First-principles data

| crystal | symmetry | system | functional | remark | result |
|---|---|---|---|---|---|
| quartz (silicon dioxide) | P3<sub>2</sub>21 | Ge–Mg complex (Ge<sub>Si</sub>–Mg<sub>Si</sub>), charge -1, spin 1/2, about C1 symmetry, nucleus: O with 1 Ge at 1.74 Å and 1 Mg at 1.97 Å, with the most spin | HSE06 | HSE06, which gave the structure, may spread the hole too far | spin-up minus spin-down p occupation in the atom's PAW sphere 0.458 electrons |
| Al<sub>2</sub>O<sub>3</sub> layer on the 4H-SiC(0001) surface | - | Al atom (bonded to 2 O at 1.78 to 1.84 Å, 1 C at 2.00 Å and 1 Al at 2.49 Å; 2.0 Å from the defect's centre; 1.1 Å into the amorphous Al2O3 from the interface at the C face (000-1) of 4H-SiC) at an O vacancy (charge -2; 1.8 Å into the amorphous Al2O3 from the interface at the C face (000-1) of 4H-SiC) in a stack | HSE06 ΔSCF | atoms' shifts narrowly missed their lab check; one small model of the interface; the frozen core made Al's shifts 12% off in test molecules | XPS binding-energy shift of Al 2p from the same atom's defect-free value -2.50 eV |
| ordered Hf<sub>0.5</sub>Zr<sub>0.5</sub>O<sub>2</sub> | P2<sub>1</sub> | Pd replacing Zr (Pd<sub>Zr</sub>), an ordered alloy | r²SCAN with HSE06 band edges | such peaks were too low in GaN | emission maximum assuming radiative electron capture by a center of charge -1 1.74 eV |
| a-In–Ga–Zn–O with cation ratio In:Ga:Zn = 5:1:6 | - | O atom (of a hydroxyl; neighbours In at 2.19 Å (which has 5 O), In at 2.19 Å (6 O), In at 2.25 Å (5 O); H at 0.969 Å; 0.97 Å from the defect) at interstitial H (charge +1; as a hydroxyl; nearest metals In at 2.5 Å, In at 2.6 Å, In at 2.7 Å, Ga at 2.7 Å and Zn at 3.0 Å) | HSE06 ΔSCF on r²SCAN geometries | a learned potential made the glass; without the cell's charged background, about 0.2 eV higher per unit of positive charge | O 1s core-level binding energy shift relative to the O average in the defect-free film 2.12 eV |
| Ge(100) (2×1) dimer surface, one OH and one H per dimer, OH on the same-side atom of successive dimers | - | reaction O-H* + AlMe3 → O-AlMe2* + CH4 (first ligand exchange), 1.28 nm² cell | RPBE//r²SCAN+rVV10 | not checked against measurements | E<sub>ads</sub> of the unreacted molecule (negative = bound) -0.30 eV; energy change on going from the separated reactants to the separated products -1.71 eV; ΔE<sub>rxn</sub> from the separated reactants to the separated products, at the most favourable site found -1.81 eV; reaction energy ΔE, separated reactants → adsorbed products (before desorption) -1.45 eV; energy cost of desorbing the gaseous product from the surface -0.26 eV |
| H<sub>2</sub>O on CH<sub>3</sub>-precovered Ru(0001) (6.9 CH<sub>3</sub>/nm²) | - | 1.02 nm² cell | rev-vdW-DF2 | this method missed its lab check on clean surfaces | adsorption energy ΔE<sub>ads</sub> (exothermic negative) -0.36 eV; adsorption energy difference from the bare surface (positive if weaker) 0.25 eV |
| gallium(III) arsenide | - | Be–vacancy complex (Be<sub>Ga</sub>–V<sub>Ga</sub>), net spin 0 μB at charge 0 and 1 μB at charge -1, in a metastable form at charge -1 | r2SCAN | the same atoms are lower as another defect; the spin is unsure; may be a broken-symmetry spin state; this method missed its lab check | acceptor level (0/-) above E<sub>v</sub> 0.20 eV; acceptor level (0/-) below E<sub>c</sub> 0.76 eV |
| the reaction Rh(Me-amd)(CO)2* → Rh(Me-amd)(CO)* + CO* on Rh(111) precovered with 10.2 Si per nm² | - | 1.57 nm² cell, Me-amd: N,N'-dimethylacetamidinate | harmonic transition-state theory on rev-vdW-DF2 | this method missed its lab check on clean surfaces' barriers; the barrier may be too high, as the path starts above the reactants' lowest state; may be too fast, as any rise to the separated fragments isn't counted | reactive sticking coefficient at 300 °C (log10) 0.0 |
| cleavage of the Si–O bond by aqueous OH⁻ in the SiF<sub>3</sub>-OSi(OH)<sub>3</sub> cluster model of SiO<sub>2</sub> | - | 2 further explicit waters, etchant at 1 mol/L, associative path | ωB97M-V/SMD//B3LYP-D4 | this method missed its lab check | electronic complexation energy (reactant complex minus separated reactants) -102.8 kJ mol⁻¹; electronic energy of the first saddle point (Si–O bond making with H transfer) relative to the separated-reactant asymptote -100.0 kJ mol⁻¹; first-intermediate (adduct) electronic energy relative to the free reactants -178.7 kJ mol⁻¹; relative electronic energy of TS2 (Si–O bond forming, separated reactants = 0) -143.6 kJ mol⁻¹; electronic energy of the second reaction intermediate (adduct) measured from the reactants at infinite separation -148.9 kJ mol⁻¹; ΔE<sub>el</sub> of TS3 relative to the separated reactants, Si-O cleavage and 2 H transfers -104.5 kJ mol⁻¹ |
| 4H-SiC(0001), with one H on each top Si atom | - | etch step (*C)3Si• + ClF3(g) → (*C)3SiF + ClF2(g) (the dangling bond taking F from ClF3), 0.98 nm² cell | HSE06-D3(BJ)//r²SCAN+rVV10 with a CCSD(T) cluster correction | not checked against measurements; a state is metallic, and so sensitive to the k-mesh; its electronic state is in doubt; on the hexagonally stacked one of this polytype's two terraces | energy of the adsorbed products relative to the separated reactants -4.83 eV |
| TiN(100) (clean surface) | - | O atom (bonded to C and Si, and to Ti of the surface; O-C 1.42 Å, O-Si 1.78 Å, O-surface Ti 2.10 Å; one of 2 alike) of intact adsorbed Si(OEt)4, coverage 0.86 per nm² | r²SCAN+rVV10 | - | height above the topmost non-hydrogen atom of the adsorbate-free surface 2.0 Å |
| adsorbed CH<sub>3</sub>CHCHC on Al-terminated Ni<sub>2</sub>Al<sub>3</sub>(10-11) | - | - | optB88-vdW//rev-vdW-DF2 | the same calculation in rev-vdW-DF2 missed its lab check | formation energy w.r.t. CH<sub>4</sub>(g) + H<sub>2</sub>(g) 3.13 eV |
| a single Os adatom at a B step (with a triangular microfacet) of Os(0001) | - | - | transition-state theory on RPBE with r²SCAN+rVV10's prefactor | the same calculation in r2SCAN+rVV10 missed its lab check on barriers | hop frequency per pathway for crossing the descending step at 25 °C 760 s⁻¹; hop frequency per pathway for crossing the descending step at 100 °C 68000 s⁻¹; hop frequency per pathway for crossing the descending step at 250 °C 1.2e+07 s⁻¹; hop frequency per pathway for crossing the descending step at 400 °C 2e+08 s⁻¹ |
| Al<sub>0.67</sub>Sc<sub>0.33</sub>N in the layered hexagonal phase constrained to stay flat, with P replacing 4.17% of the anions | - | stress-free, one quasi-random Al32Sc16P2N46 cell | r²SCAN+rVV10 | - | mean atomic charge of Al from Bader analysis 2.50 e; mean atomic charge of Sc from Bader analysis 1.86 e; mean atomic charge of N from Bader analysis -2.30 e; mean atomic charge of P from Bader analysis -1.99 e |
| cubic yttria | - | H–O complex (H<sub>i</sub>–O<sub>i</sub>), charge 0, spin 1/2, about C1 symmetry, nucleus: O with 1 O at 2.23 Å and 4 Y at 2.25 to 2.35 Å, 2.23 Å from the atom with the most spin | r²SCAN on HSE06 geometries | this charge is never the stable one | quadrupolar coupling constant χ of oxygen-17 -4.94 MHz; spin-up minus spin-down electron count in the atom's Voronoi cell 0.332 electrons |
| amorphous silicon oxycarbide with 9% C and no H (modelled as Si42C10O64) | - | reaction Si-O + H2S → Si-SH + H-O of one molecule with one Si-O bond, at one 1.67 Å bond picked for a low transition state and for a low product, with the attacked Si bonded to 4 O, and the leaving O to 2 Si at an angle of 133° to the bond | transition-state theory on r²SCAN+rVV10 | not checked against measurements; the glass is a bond-switching model; no tunnelling or back reaction | log10 of the pre-exponential factor in s⁻¹ at 900 °C, including the zero-point contribution 11.3 |
| H<sub>2</sub>SO<sub>4</sub>-mediated Ti–O bond scission in the TiO<sub>2</sub> model cluster Ti(OH)<sub>3</sub>-OTi(OH)<sub>3</sub> in water | - | 3 further explicit waters, etchant at 1 mol/L, its parts already together, a path on which the metal first binds the new group | ωB97M-V/SMD//B3LYP-D4 | this method missed its lab check; the metal has fewer neighbors than in many solids, so may react far more easily than its film; the metal may hold too few waters; ωB97M-V's barriers on metals are below measured ones; forms with a further bridge, which can be much lower, were left out | gas-phase electronic energy component of the Gibbs free energy of activation at 25 °C 12.1 kJ mol⁻¹; implicit solvation term in ΔG‡ (25 °C) 15.7 kJ mol⁻¹; zero-point vibrational energy (ZPVE) contribution to the Gibbs energy of activation at 25 °C 4.4 kJ mol⁻¹; thermal enthalpy term in the activation free energy at 25 °C -5.3 kJ mol⁻¹; entropic barrier −TΔS‡ at 25 °C 11.0 kJ mol⁻¹ |
| iridium dioxide | P4<sub>2</sub>/mnm | He<sub>i</sub> migration | r²SCAN+rVV10 on rescaled r²SCAN geometries | not checked against measurements | migration energy E<sub>m</sub> along [001] excluding zero-point energy 0.08 eV; ZPE-corrected migration barrier in the [001] direction (ZPE from r2SCAN) 0.07 eV |
| H-terminated Si<sub>0.5</sub>Ge<sub>0.5</sub>(100)-(2×1), one H per dimer atom, with F replacing H at 4.9 nm⁻² | - | recoil ejection of Ge from the surface, kick along the outward normal to the Ge atom, which has 2 Ge-Si and 1 Ge-Ge bonds to the surface and lies 2.62 Å below the highest atom, 1.22 nm² cell at 0 K, one trajectory after a recoil of 7.486 eV | r²SCAN molecular dynamics | - | normal translational energy E<sub>n</sub> of Ge at time 11.8 fs 6.81 eV; normal translational energy E<sub>n</sub> of Ge at time 23.8 fs 5.38 eV; normal translational energy E<sub>n</sub> of Ge at time 38.8 fs 3.65 eV; normal translational energy E<sub>n</sub> of Ge at time 56.8 fs 2.34 eV; normal translational energy E<sub>n</sub> of Ge at time 79.3 fs 1.56 eV; normal translational energy E<sub>n</sub> of Ge at time 104.8 fs 1.15 eV |
| amorphous Ga-Zn mixed oxide with a molar Ga-to-Zn ratio of 1:1 | - | Ga atom (bonded to 4 O at 1.80 to 1.89 Å), defect-free, quenched sample 4 | r²SCAN with semicore states | such values missed their lab check; a learned potential made the glass | ⁷¹Ga NMR quadrupolar coupling parameter C_Q 20.4 MHz |
| gallium(III) nitride | - | W replacing Ga (W<sub>Ga</sub>), charge +2, spin 1/2, about Cs symmetry, nucleus: Ga with 4 N at 1.93 to 2.03 Å, 3.28 Å from the atom with the most spin | r²SCAN on HSE06 geometries | the isotropic part lacks core polarization; in a test radical the isotropic part was over 25% off the all-electron value | ⁶⁹Ga isotropic hyperfine coupling 126 MHz; b(⁶⁹Ga) (axial hf term, A∥ = a + 2b) 7.17 MHz |
| amorphous Ga2O3 | - | Ga atom (bonded to 4 O; 3.85 Å from the defect) at an O vacancy (charge 0; the missing O was bonded to 4 Ga; nearest metals Ga at 2.0 Å, Ga at 2.1 Å, Ga at 2.3 Å, Ga at 2.3 Å and Ga at 3.1 Å) | r2SCAN | such values missed their lab check; a learned potential made the glass | ⁷¹Ga NMR quadrupolar coupling parameter C_Q 18.8 MHz; quadrupolar asymmetry parameter η<sub>Q</sub> 0.39 |
| amorphous Ga-Zn mixed oxide with a molar Ga-to-Zn ratio of 2:1 | - | Ga atom (bonded to 4 O; 3.60 Å from the defect) at an O vacancy (charge +2; the missing O was bonded to 2 Ga and 1 Zn; nearest metals Ga at 2.0 Å, Ga at 2.3 Å, Zn at 2.5 Å, Ga at 3.1 Å and Ga at 3.4 Å) | r2SCAN | such values missed their lab check; a learned potential made the glass; includes a lasting rearrangement of the glass | ⁷¹Ga NMR quadrupolar coupling parameter C_Q 24.1 MHz; quadrupolar asymmetry parameter η<sub>Q</sub> 0.75 |
| rutile germania | P4<sub>2</sub>/mnm | Tc replacing Ge (Tc<sub>Ge</sub>), charge +1, spin 1, about C2h symmetry, nucleus: Ge with 6 O at 1.87 to 1.95 Å, 3.48 Å from the atom with the most spin, mean of 2 alike | DD-PBE0 on HSE06 geometries | the ground state is unsure | C<sub>Q</sub>(⁷³Ge) 19.5 MHz; spin-up minus spin-down electron count in the atom's Voronoi cell 0.004 electrons |